PtSr4 (Cmce) by r²SCAN, for the best-conducting or the mean polarisation (remark: above a zero of ε1 at 0.39 eV that is too damped to count) => ħω_p of the lowest plasmon (most conductive polarisation or polarisation average) 5.10 eV
HfAu (P4/nmm) by DFT-PBEsol => incompressibility 157 GPa